DFT results

Mg3RuO5 (magnesium ruthenium oxide) [Cmme]; r2SCAN+U; theoretical density 4.44 g/cm3; decomposition energy ΔEd (compound minus competing phases) 13 meV/atom
MnRu2Se5 (manganese ruthenium selenide) [Pmn21]; r2SCAN+rVV10; theoretical density 7.31 g/cm3; decomposition energy ΔEd (compound minus competing phases) 52 meV/atom; cohesive energy Ec 4.39 eV per atom
Cs2GeSi [P23]; DFT-r2SCAN; theoretical density 3.80 g/cm3; decomposition energy ΔEd (compound minus competing phases) 5 meV/atom; cohesive energy Ec 2.72 eV per atom
SrMo2O7 (strontium molybdenum oxide) [P1]; DFT-r2SCAN; theoretical density 4.54 g/cm3; decomposition energy ΔEd (compound minus competing phases) 38 meV/atom; cohesive energy Ec 5.75 eV per atom
RbNiO2 (rubidium nickel oxide) [Cmce]; DFT-r2SCAN; theoretical density 4.31 g/cm3; decomposition energy ΔEd (compound minus competing phases) 81 meV/atom; cohesive energy Ec 4.02 eV per atom
PdC (palladium carbide) [P21/m]; r2SCAN+rVV10; theoretical density 8.24 g/cm3; decomposition energy ΔEd (compound minus competing phases) 89 meV/atom; cohesive energy Ec 5.99 eV per atom; electronic DOS g(EF) 0.72 per eV per atom
intermetallic Ca2RuIn [Immm]; DFT-r2SCAN; theoretical density 4.24 g/cm3; decomposition energy ΔEd (compound minus competing phases) 311 meV/atom; cohesive energy Ec 3.25 eV per atom; electronic DOS g(EF) 0.56 per eV per atom
NiSe4 (nickel selenide) [R-3]; r2SCAN+rVV10; theoretical density 5.98 g/cm3; decomposition energy ΔEd (compound minus competing phases) 132 meV/atom; cohesive energy Ec 3.22 eV per atom; electronic DOS g(EF) 0.71 per eV per atom
Mn2CsSbBr2 [P63/mmc]; DFT-r2SCAN; theoretical density 4.22 g/cm3; decomposition energy ΔEd (compound minus competing phases) 146 meV/atom; cohesive energy Ec 3.01 eV per atom
NiCoScF7 [Pna21]; r2SCAN+U; theoretical density 4.40 g/cm3; decomposition energy ΔEd (compound minus competing phases) 24 meV/atom
intermetallic Cu6Sn [P21/m]; DFT-r2SCAN; theoretical density 8.80 g/cm3; decomposition energy ΔEd (compound minus competing phases) 28 meV/atom; cohesive energy Ec 3.78 eV per atom; electronic DOS g(EF) 0.29 per eV per atom
intermetallic Fe2Ni [Pnma]; DFT-r2SCAN; theoretical density 8.22 g/cm3; decomposition energy ΔEd (compound minus competing phases) 53 meV/atom; cohesive energy Ec 4.69 eV per atom; electronic DOS g(EF) 0.62 per eV per atom
O3-type CrNaS2; DFT-r2SCAN; theoretical density 3.23 g/cm3; decomposition energy ΔEd (compound minus competing phases) -106 meV/atom; cohesive energy Ec 3.89 eV per atom; vs measured: density = 3.3 g/cm³ (caswellsilverite, calculated from cell, X-ray)
CuAuSe [C222]; r2SCAN+rVV10; theoretical density 9.06 g/cm3; decomposition energy ΔEd (compound minus competing phases) 70 meV/atom; cohesive energy Ec 3.61 eV per atom; electronic DOS g(EF) 0.02 per eV per atom
Sc5Ni2SbO12 [I212121]; r2SCAN+U+rVV10; theoretical density 4.74 g/cm3
SrTiO5Te [P21/c]; DFT-r2SCAN; theoretical density 5.34 g/cm3; decomposition energy ΔEd (compound minus competing phases) 64 meV/atom; cohesive energy Ec 5.38 eV per atom
InGaS3 [Cc]; r2SCAN+rVV10; theoretical density 3.90 g/cm3; decomposition energy ΔEd (compound minus competing phases) 47 meV/atom; cohesive energy Ec 3.72 eV per atom
Hf3P4 (hafnium phosphide) [Cmmm]; r2SCAN+rVV10; theoretical density 7.85 g/cm3; decomposition energy ΔEd (compound minus competing phases) 153 meV/atom; cohesive energy Ec 6.02 eV per atom; electronic DOS g(EF) 0.27 per eV per atom
Ti8C4N3 [C2/m]; DFT-r2SCAN; theoretical density 5.01 g/cm3; decomposition energy ΔEd (compound minus competing phases) 30 meV/atom; cohesive energy Ec 6.87 eV per atom; electronic DOS g(EF) 0.29 per eV per atom
WTe2 [Pnnm]; r2SCAN+rVV10; theoretical density 10.23 g/cm3; cohesive energy Ec 4.33 eV per atom; electronic DOS g(EF) 0.321 per eV per atom; vs measured: WTe2 (orthorhombic, Pmn21): density = 9.51 g/cm³
InZrTaN4 (indium zirconium tantalum nitride) [P4122]; DFT-r2SCAN; theoretical density 7.96 g/cm3; cohesive energy Ec 6.14 eV per atom
intermetallic FeSn4 [P4/mmm]; DFT-r2SCAN; theoretical density 7.29 g/cm3; decomposition energy ΔEd (compound minus competing phases) 136 meV/atom; cohesive energy Ec 3.41 eV per atom; electronic DOS g(EF) 0.35 per eV per atom
Cs2Cm2O5 [Pbam]; DFT-r2SCAN; theoretical density 7.59 g/cm3; decomposition energy ΔEd (compound minus competing phases) 56 meV/atom; cohesive energy Ec 4.98 eV per atom; electronic DOS g(EF) 0.10 per eV per atom
Ni2Rh2O5 (nickel rhodium oxide) [Pba2]; r2SCAN+U; theoretical density 7.38 g/cm3; decomposition energy ΔEd (compound minus competing phases) 87 meV/atom